Computed values

(110) MnFe$_{3}$Ni$_{2}$ surface in P4mm, 8.0 Å thick film by hybrid DFT (HSE06) → average DOS within approximately ±0.2 eV of the Fermi level 0.251 states/eV per atom, electron spin polarization in an energy window around E$_{F}$ 15.05 %, max. atomic spin moment m$_{s}$ 4.102 μ_B
(010) InGa$_{3}$PSb$_{3}$ surface in P1, 8.5 Å thick film by DFT (r2SCAN) → CBM depth below vacuum 3.9 eV